Computed values

HSEsol run on Zn2SnSe2S2 (P2) (remark: doubtful: it includes the strain energy of another functional's geometry) finished: mixing enthalpy with respect to P-42m Zn2SnSe4 and P-42m Zn2SnS4 = 5.503 meV atom⁻¹